Calculated properties

At the r2SCAN+U level, YMnInO5 (Pnma) shows a volume of 12.0 Å³/atom.
According to DFT (r2SCAN), Cu₅LaSi (Pnma, No. 62) has a volume of 15.2 Å³/atom.
At the r2SCAN+rVV10 level, Li5BiO (Pnma) shows a volume of 14.5 Å³/atom.
According to DFT (r2SCAN), GeInN₃Zn (Pna2₁, No. 33) has a volume of 12.7 Å³/atom.
At the DFT (r2SCAN) level, BeMgO₂ (Pca2₁, No. 29) shows a volume of 8.4 Å³/atom.
At the DFT (r2SCAN) level, CuIn₂N₅Si₂ (P2₁, No. 4) shows a volume of 11.7 Å³/atom.
According to DFT (r2SCAN), Ge3MoN3 (P63/mmc) has a volume of 13.4 Å³/atom.
At the DFT (LDA) level, LiMnN (Pmn2₁, No. 31) shows a volume of 9.1 Å³/atom.